r²SCAN+rVV10 run on glassy La27.6Ti5.8Y5.4O61.2 (remark: a learned potential made the glass) finished: minimum thermal conductivity κ_min at 300 K from the Cahill model = 0.77 W/(m K), high-T Cahill-Watson-Pohl minimum thermal conductivity = 0.83 W/(m K), compressional wave velocity = 4.71 km s⁻¹, transverse sound velocity vt = 2.39 km s⁻¹
r²SCAN+rVV10 run on glassy germanium-antimony-tellurium-selenium (38 at.% Ge, 6 at.% Sb, 29 at.% Te and 27 at.% Se) (remark: a learned potential made the glass; its conductivities tend to be high) finished: minimum thermal conductivity κ_min at 300 K from the Cahill model = 0.30 W/(m K), high-T Cahill-Watson-Pohl minimum thermal conductivity = 0.31 W/(m K), compressional wave velocity = 2.53 km s⁻¹, transverse sound velocity vt = 1.41 km s⁻¹
r²SCAN+rVV10 run on glassy Hf23.1Si7.1La3.7O66 (remark: a learned potential made the glass) finished: minimum thermal conductivity κ_min at 300 K from the Cahill model = 0.87 W/(m K), high-T Cahill-Watson-Pohl minimum thermal conductivity = 0.95 W/(m K), compressional wave velocity = 4.64 km s⁻¹, transverse sound velocity vt = 2.42 km s⁻¹
r²SCAN+rVV10 run on glassy germanium-tellurium-selenium (8 at.% Ge, 40 at.% Te and 52 at.% Se) (remark: a learned potential made the glass; its conductivities tend to be high) finished: minimum thermal conductivity κ_min at 300 K from the Cahill model = 0.23 W/(m K), high-T Cahill-Watson-Pohl minimum thermal conductivity = 0.23 W/(m K), compressional wave velocity = 2.07 km s⁻¹, transverse sound velocity vt = 1.10 km s⁻¹
r²SCAN+rVV10 run on amorphous Al50Ti50 oxide (remark: a learned potential made the glass) finished: minimum thermal conductivity κ_min at 300 K from the Cahill model = 1.4 W/(m K), high-T Cahill-Watson-Pohl minimum thermal conductivity = 1.8 W/(m K), compressional wave velocity = 7.40 km s⁻¹, transverse sound velocity vt = 3.96 km s⁻¹
r²SCAN+rVV10 run on amorphous In74Zn26 oxide (remark: a learned potential made the glass) finished: minimum thermal conductivity κ_min at 300 K from the Cahill model = 0.88 W/(m K), high-T Cahill-Watson-Pohl minimum thermal conductivity = 0.97 W/(m K), compressional wave velocity = 4.89 km s⁻¹, transverse sound velocity vt = 2.42 km s⁻¹
r²SCAN+rVV10 run on glassy In26.1Zn17.4O56.5 (remark: a learned potential made the glass) finished: minimum thermal conductivity κ_min at 300 K from the Cahill model = 0.90 W/(m K), high-T Cahill-Watson-Pohl minimum thermal conductivity = 1.0 W/(m K), compressional wave velocity = 5.04 km s⁻¹, transverse sound velocity vt = 2.46 km s⁻¹
r²SCAN+rVV10 run on amorphous Ge35Te50Se15 (remark: a learned potential made the glass; its conductivities tend to be high) finished: minimum thermal conductivity κ_min at 300 K from the Cahill model = 0.27 W/(m K), high-T Cahill-Watson-Pohl minimum thermal conductivity = 0.27 W/(m K), compressional wave velocity = 2.37 km s⁻¹, transverse sound velocity vt = 1.31 km s⁻¹
r²SCAN+rVV10 run on amorphous Hf89Zr11 oxide (remark: a learned potential made the glass) finished: minimum thermal conductivity κ_min at 300 K from the Cahill model = 0.92 W/(m K), high-T Cahill-Watson-Pohl minimum thermal conductivity = 1.0 W/(m K), compressional wave velocity = 4.87 km s⁻¹, transverse sound velocity vt = 2.50 km s⁻¹
r²SCAN+rVV10 run on glassy Ge13.9Nb10.1Si7.6O68.4 (remark: a learned potential made the glass; the cells have voids) finished: minimum thermal conductivity κ_min at 300 K from the Cahill model = 0.75 W/(m K), high-T Cahill-Watson-Pohl minimum thermal conductivity = 0.81 W/(m K), compressional wave velocity = 4.20 km s⁻¹, transverse sound velocity vt = 2.46 km s⁻¹
r²SCAN+rVV10 run on glassy Ga8.3La7.9Te19.8O64 (remark: a learned potential made the glass) finished: minimum thermal conductivity κ_min at 300 K from the Cahill model = 0.62 W/(m K), high-T Cahill-Watson-Pohl minimum thermal conductivity = 0.65 W/(m K), compressional wave velocity = 3.48 km s⁻¹, transverse sound velocity vt = 1.91 km s⁻¹
r²SCAN+rVV10 run on glassy Al34.4Hf4.7O60.9 (remark: a learned potential made the glass) finished: minimum thermal conductivity κ_min at 300 K from the Cahill model = 1.3 W/(m K), high-T Cahill-Watson-Pohl minimum thermal conductivity = 1.7 W/(m K), compressional wave velocity = 7.20 km s⁻¹, transverse sound velocity vt = 3.89 km s⁻¹